Compound & Space group & Case & Method & Remark & Result \\
\hline
SnZr₄Se₅Te₅ & No. 156 & Sb-for-Te substitution (site 5 of 5), 1 in every 15 substituted & r²SCAN+D3(BJ) & - & cell length a 3.885 Å; c-axis lattice parameter 32.51 Å; ⟨dNN⟩ (dopant site, 3-fold coordination) 2.939 Å; relative variation of the volume per atom -0.416 % \\
Co₂Ni₂InSb (cobalt nickel indium antimonide) & No. 187 & - & GGA-PBEsol & not the ground state & softest optical mode frequency at q = 0 (negative if unstable) 56.89 cm^-1 \\
Pd₅Si (palladium silicide) & No. 63 & neutral missing Pd atom (next to 10 Pd and 3 Si), 36-atom simulation cell, Pd-rich chemical potentials & HSE06 hybrid DFT & doubtful: it includes the strain energy of another functional's geometry & energy of formation 1.7 eV \\
HfSn3S3Se5 & P3m1 & - & HSE06+D3(BJ) & - & computed largest Eg near the Fermi energy 1.053 eV; computed occupied-unoccupied gap 1.053 eV \\
LaPtGa2 & - & (001) film, about 9 Å thick (on the ordered crystal's own axes), with Al for the outermost Ga & HSE06 hybrid DFT & - & vacuum work function 4.0 eV \\
Ca₃IrAl₃Si₂ (calcium iridium aluminum silicide) & No. 189 & (101̄0)-oriented surface, 17.8 Å thick film & rMS-RPBEl & doubtful: it includes the strain energy of another functional's geometry & γ_surf 1.0 J m⁻² \\
SbSe₂ & - & neutral missing Se atom in a sheet, 48-atom simulation cell & r2SCAN meta-GGA & - & vacuum work function 5.4 eV \\
KLaSSe & R3m & (11-20) surface, 8.6 Å film & r2SCAN meta-GGA & - & ionization potential 4.6 eV \\
Ag-Cu-Ni-Sn compound AgCuNiSn & No. 166 & (101̄0)-oriented surface, 6.3 Å thick film & r2SCAN meta-GGA & - & γ_surf 1.2 J m⁻² \\
SrIrCoB₂ (strontium iridium cobalt boride) & No. 119 & (100)-oriented surface, 5.6 Å thick film & r2SCAN meta-GGA & - & density of electronic states g(E) within roughly 0.2 eV on either side of the Fermi level 0.538 states/eV per atom \\
WNi7 & P-6m2 & - & GGA-PBEsol & - & cell length a 4.996 Å; c-axis lattice parameter 4.054 Å \\
CoPdO3 & R-3 & neutral Co-on-Pd antisite, 40-atom cell, from the pure elements & DFT-LDA & doubtful: it includes the strain energy of another functional's geometry & energy of formation -1.0 eV \\
Ca₃RhGa₃Ge₂ (calcium rhodium gallium germanide) & No. 189 & (101̄0)-oriented surface, 5.9 Å thick film & BEEF-vdW & - & computed band-gap energy 0.0 eV \\
ZnCd₃S₂Se₂ & No. 35 & Sb-for-Se substitution, 1 in every 8 substituted & r2SCAN meta-GGA & - & substitution energy E_sub 2.6 eV \\
Nb-Ni compound Nb₂Ni & No. 140 & (101)-oriented surface, 11.4 Å thick film & r²SCAN+rVV10 & - & density of electronic states g(E) within roughly 0.2 eV on either side of the Fermi level 1.069 states/eV per atom \\
Zr3TiS8 & - & neutral S vacancy (next to 3 Zr) in a sheet, 36-atom cell, from the pure elements & MACE-MPA-0 (machine-learned potential) & - & energy of formation 2.1 eV \\
LaPdSn & Pnma & (001) surface, 4.0 Å film & r2SCAN meta-GGA & - & γ_surf 1.1 J m⁻² \\
Ir-Co compound Ir₃Co₄ & No. 44 & - & PBEsol+DMFT & not the ground state & computed band-gap energy 0.0 eV \\
Mn-Fe-Al compound MnFeAl₄ & No. 123 & (101)-oriented surface, 11.3 Å thick film & GGA-PBEsol & doubtful & mean nearest-neighbour (NN) spacing 2.487 Å; film thickness t from the outermost nuclear positions 10.39 Å; smallest interatomic separation 2.427 Å \\
MgSbAs & Cmc21 & - & revTPSS & - & computed band-gap energy 0.0 eV \\
Y₄InSe₃ (yttrium indium selenide) & No. 139 & - & PET-OMat-S (machine-learned potential) & - & C44 20.63 GPa; Hill-averaged Poisson ratio 0.276; speed of sound (longitudinal, polycrystalline) 4.390 km s⁻¹; transverse elastic wave velocity in the polycrystal 2.442 km s⁻¹; θD from the mean sound velocity 274.3 K \\
UCoP₂ (uranium cobalt phosphide) & No. 129 & - & MACE-MPA-0 (machine-learned potential) & - & mean atomic volume 16 Å³/atom \\
Cr-Ir compound Cr₃Ir & No. 223 & Mo-for-Ir substitution, 1 in every 8 substituted & HSE06 hybrid DFT & - & density of electronic states g(E) within roughly 0.4 eV on either side of the Fermi level 0.879 states/eV per atom \\
RbK₅As₂ (rubidium potassium arsenide) & No. 156 & (112̄0)-oriented surface, 14.4 Å thick film & HSEsol & - & ionization potential 2.4 eV \\